r²SCAN run on In3IrY4 in #123 finished: partial DOS of Y 4d states at E_F per eV and Y atom = 0.46, partial DOS of Ir 5d states at E_F per eV and Ir atom = 0.74, partial DOS of In 5s states at E_F per eV and In atom = 0.040, partial DOS of In 5p states at E_F per eV and In atom = 0.25
r²SCAN run on Ca3Ag4Al7 in C2/m finished: partial DOS of Ca 3d states at E_F per eV and Ca atom = 0.42, partial DOS of Ag 4d states at E_F per eV and Ag atom = 0.050, partial DOS of Al 3p states at E_F per eV and Al atom = 0.37
r²SCAN run on ZnAu2Sc in #123 finished: partial DOS of Sc 3d states at E_F per eV and Sc atom = 0.72, partial DOS of Au 5d states at E_F per eV and Au atom = 0.063, partial DOS of Zn 3d states at E_F per eV and Zn atom = 0.005
r²SCAN run on Mg5Ca3 in #65 finished: partial DOS of Ca 3d states at E_F per eV and Ca atom = 0.88